Computed values

Calculations on the gas-phase reaction between CrO2Cl2 and SiH2 yielding the insertion product CrO2(SiH2Cl)Cl with ωB97X-D3(BJ) (remark: a species has a lower, rearranged form) yield a 298 K reaction entropy at 1 bar of -135.5 J/(mol K) and a change in zero-point energy on reaction of 14.9 kJ/mol.